Simulation summary

pristine copper (111) substrate, surface Cu atom (bonded to H and 9 Cu; level with the adsorbate-free surface's top heavy atom; one of 3 alike) beside reacted Ge2H6 (split into Ge2H5 (on Cu) and H (on Cu)), coverage = 1.14/nm2 by PBEsol ΔSCF on r²SCAN+rVV10 geometries (remark: its lab check passed, but had no case like this; other products may be lower) → Cu 2p3/2 BE (vs. E$_{F}$, one-point calibration to experiment) 932.76 eV, Cu 2p3/2 relative binding energy (substrate line set to zero) -0.05 eV